Within HSE06 on r2SCAN geometries, an In atom (bonded to 6 O; 3.51 Å from the defect) at interstitial H (charge +1; as a hydroxyl; nearest metals Zn at 2.3 Å, Zn at 2.4 Å, Zn at 2.4 Å, In at 2.5 Å and Ga at 3.0 Å) in amorphous In-Ga-Zn oxide (In:Ga:Zn = 4:2:3) (remark: such values missed their lab check, which had only other elements; a learned potential made the glass) is found to have a quadrupole coupling C_Q of ¹¹⁵In of 305 MHz.

An In atom (with a share of the trapped electrons; neighbours O at 2.11, 2.13 and 2.25 Å; nearest metal Zn at 2.76 Å; 2.4 Å from the defect) at interstitial H (charge -1; as a hydroxyl; nearest metals Zn at 2.2 Å, In at 2.4 Å, In at 2.6 Å, In at 2.7 Å and Ga at 3.0 Å) in amorphous multicomponent oxide with In, Ga and Zn cations in a mole ratio of 3:1:2 was studied in LAK on r2SCAN geometries (remark: such values missed their lab check, which had only other elements; a learned potential made the glass; metals trap two of the electrons, and in HSE06 such forms are almost never as stable as charge +1), where its quadrupole coupling C_Q of ¹¹⁵In equals -419 MHz and its field-gradient asymmetry η equals 0.48.